compound & symmetry & case & method & remark & effective mass of electrons [m₀] \\
\hline
ordered Ba₀.₂₅Sr₀.₇₅Se₀.₂₅Te₀.₇₅ & Amm2 & (010) biaxial strain, ε_∥ = +2%, ε_⊥ = 0 & GLLB-SC & doubtful & 0.40 \\